First-principles data

monoclinic Ag3BiTe4 (C2/m) by DFT-PBEsol => density of states within about 0.4 eV of the Fermi level 0.419 states/eV per atom
(1 0 0)-oriented tetragonal Tl2HgSnTe4 surface (I-42m), 4.2 Å film by optB88-vdW => calculated smallest direct gap 0.761 eV
tetragonal MgCdHg2Se4 (I-42m) by DFT-r2SCAN => calculated widest gap near the Fermi level 0.649 eV, calculated gap between filled and empty levels 0.649 eV
scheelite-type lutetium orthophosphate, neutral lithium interstitial defect, 24-atom cell, from the pure elements by r2SCAN+D3(BJ) (remark: doubtful: it includes the strain energy of another functional's geometry) => defect formation energy 2.95 eV
(0 0 1)-oriented monoclinic In2Al surface (C2/c), 6.7 Å film by HISS => work function 4.16 eV
CaRh4P3 (P4/mmm), neutral Rh vacancy, 32-atom cell by DFT-r2SCAN => mean outward shift of the defect site's first shell of neighbours -0.026 Å, largest shift of a host atom 0.060 Å
Ti5Ge (Cmmm), (010) surface, 19.1 Å film by r2SCAN+SOC => work function 4.59 eV
(11-20)-oriented trigonal CaTlSbCl6 surface (P312), 7.0 Å film by DFT-HSE06 => ionization potential 7.44 eV
triclinic CoBiAsO5 (P-1), tin substituting for bismuth, 1 in 4 by DFT-r2SCAN => net spin moment of the cell 13 μB, largest spin moment on one atom 2.732 μB
rhombohedral Y2Ir3Zn (R-3m), rhodium substituting for iridium, 1 in 12 by DFT-r2SCAN => density of states within about 0.4 eV of the Fermi level 0.656 states/eV per atom
YbMgSn (P31m), neutral Yb vacancy, 27-atom cell by DFT-r2SCAN => mean outward shift of the defect site's first shell of neighbours -0.029 Å, largest shift of a host atom 0.208 Å
Ga4AlPSb4 (Imm2), (100) surface, 8.5 Å film by DFT-HSE06 => ionization potential 4.95 eV
9R-barium ruthenate, lanthanum substituting for barium (site 2 of 2), 1 in 6 by DFT-r2SCAN => density of states within about 0.4 eV of the Fermi level 0.572 states/eV per atom
triclinic KAuBr6 (P-1), neutral potassium vacancy, 32-atom cell, from the pure elements by DFT-r2SCAN => defect formation energy 5.02 eV
CaCoNiGe2 (I-4m2) by DFT-r2SCAN => density of states within about 0.4 eV of the Fermi level 0.486 states/eV per atom, spin polarisation near the Fermi level 6.45 %, largest spin moment on one atom 1.083 μB
Mg3Cd3La8Ge2 (I4/mmm) by PET-OMAD-S (machine-learned potential) => volume 28.1 Å³ per atom